Q: What does HSE06 (partly with r²SCAN force constants) + T-matrix and Boltzmann transport give for the point defect Sn_{Ga} in zinc-blende gallium arsenide (charge state +1, free-carrier scattering neglected) (remark: the same calculation in r2SCAN missed its lab check on dopants that give free carriers; the defect's scattering is probably a little low)?
A: The defect concentration for a 10% reduction in lattice thermal conductivity at 300 K is 4.2e+19 per cm³ and the defect concentration for a 50% reduction in lattice thermal conductivity at 300 K is 6.8e+20 per cm³.

Task: estimate the r²SCAN + T-matrix and Boltzmann transport result for V on Al's site in wurtzite AlN [P63mc] (neutral, 2 unpaired electrons, averaged over directions) (remark: this method missed its lab check; leaves out scattering by the defect's spin or reorientation).
Answer: defect concentration for a 10% reduction in lattice thermal conductivity at 300 K 7.6e+18 per cm³ and defect concentration for a 50% reduction in lattice thermal conductivity at 300 K 1.4e+20 per cm³

Task: estimate the PBEsol (partly with r²SCAN force constants) + T-matrix and Boltzmann transport result for the point defect Al_{Mg} in magnesium oxide [Fm-3m] (charge state +1, free-carrier scattering neglected) (remark: the same calculation in r2SCAN missed its lab check on dopants that give free carriers; the defect's scattering is probably a little low).
Answer: defect concentration for a 10% reduction in lattice thermal conductivity at 300 K 1.2e+20 per cm³

Q: What does r²SCAN + T-matrix and Boltzmann transport give for the point defect Fe_{B} in cubic boron arsenide [F-43m] (charge state +1, free-carrier scattering neglected) (remark: this method missed its lab check on dopants that give free carriers)?
A: The defect concentration for a 10% reduction in lattice thermal conductivity at 300 K is 5.2e+17 per cm³ and the defect concentration for a 50% reduction in lattice thermal conductivity at 300 K is 5.9e+18 per cm³.

Task: estimate the r²SCAN + T-matrix and Boltzmann transport result for the point defect Ge_{In} in indium gallium zinc oxide [R3m] (ordered approximant, +1 charged defect, excl. free-carrier scattering, directional avg.) (remark: this method missed its lab check on dopants that give free carriers; the defect's scattering is probably a little low; the real, disordered material conducts heat much less well).
Answer: defect concentration for a 10% reduction in lattice thermal conductivity at 300 K 1.4e+20 per cm³

Q: What does r²SCAN + T-matrix and Boltzmann transport give for interstitial Mg in 3C-SiC [F-43m] (charge +2, no free-carrier scattering) (remark: this method missed its lab check on dopants that give free carriers; the defect's scattering is probably a little low; may not be converged in the phonon mesh)?
A: The defect concentration for a 10% reduction in lattice thermal conductivity at 300 K is 7e+18 per cm³ and the defect concentration for a 50% reduction in lattice thermal conductivity at 300 K is 1.4e+20 per cm³.

Q: What does HSE06 (partly with r²SCAN force constants) + T-matrix and Boltzmann transport give for I on Si's site in diamond cubic Si [Fd-3m] (charge +1, no free-carrier scattering) (remark: the same calculation in r2SCAN missed its lab check on dopants that give free carriers; rough, as its electronic state depends on the k-points)?
A: The defect concentration for a 10% reduction in lattice thermal conductivity at 300 K is 1.6e+18 per cm³ and the defect concentration for a 50% reduction in lattice thermal conductivity at 300 K is 3.6e+19 per cm³.

Q: What does r²SCAN + T-matrix and Boltzmann transport give for the point defect Sc_{C} in cubic diamond (carbon) (charge state -1, free-carrier scattering neglected) (remark: this method missed its lab check on dopants that give free carriers; may not be converged in the phonon mesh)?
A: The defect concentration for a 10% reduction in lattice thermal conductivity at 300 K is 1.3e+18 per cm³ and the defect concentration for a 50% reduction in lattice thermal conductivity at 300 K is 1.7e+19 per cm³.

Task: estimate the HSE06 (partly with r²SCAN force constants) + T-matrix and Boltzmann transport result for the point defect Ge_{In} in bixbyite indium(III) oxide (In site with S6 symmetry, charge state +1, free-carrier scattering neglected) (remark: the same calculation in r2SCAN missed its lab check on dopants that give free carriers; the defect's scattering is probably a little low).
Answer: defect concentration for a 10% reduction in lattice thermal conductivity at 300 K 2.9e+20 per cm³

Q: What does r²SCAN + T-matrix and Boltzmann transport give for Sb on Ge's site in zinc-blende GeSi [F-43m] (ordered model, charge +1, no free-carrier scattering) (remark: this method missed its lab check on dopants that give free carriers; the real, disordered material conducts heat much less well)?
A: The defect concentration for a 10% reduction in lattice thermal conductivity at 300 K is 1.1e+19 per cm³ and the defect concentration for a 50% reduction in lattice thermal conductivity at 300 K is 1.6e+20 per cm³.

Q: What does HSE06 (partly with r²SCAN force constants) + T-matrix and Boltzmann transport give for interstitial Au in diamond-cubic Ge [Fd-3m] (charge +1, no free-carrier scattering) (remark: the same calculation in r2SCAN missed its lab check on dopants that give free carriers; rough, as an atom is too loosely held to be harmonic)?
A: The defect concentration for a 10% reduction in lattice thermal conductivity at 300 K is 2.6e+18 per cm³ and the defect concentration for a 50% reduction in lattice thermal conductivity at 300 K is 5.9e+19 per cm³.